Calculated properties

1. bare a-InGaZnO4 surface, N atom (bonded to 2 C and Zr, and to Zn of the surface) of intact adsorbed Zr(NMe2)4, at a coverage of 0.86/nm²: HSE06 ΔSCF on r2SCAN+rVV10 geometries (remark: not checked against measurements; one small patch, and a learned potential made the glass; partly dissociated, with a bond stretched by over 18%) N 1s BE shift vs. N bonded to 2 C and Zr in TDMAZ vapor 1.58 eV